Calculated properties

formula & symmetry & theory & Raman efficiency (strongest line) [×10⁻⁹ per cm per sr] & Raman scattering efficiency dS/dΩ summed over all modes [×10⁻⁹ per cm per sr] \\
\hline
CsCl-type MgRh & Pm-3m & DFT-r2SCAN & 0 & 0 \\
CoPt3 & Pm-3m & DFT-r2SCAN & 0 & 0 \\
potarite (PdHg) & P4/mmm & DFT-r2SCAN & 0 & 0 \\
Pd3Cu & Pm-3m & DFT-r2SCAN & 0 & 0 \\
cubic ZrC & - & DFT-r2SCAN & 0 & 0 \\
Zr3TiN4 & Pm-3m & DFT-r2SCAN & 0 & 0 \\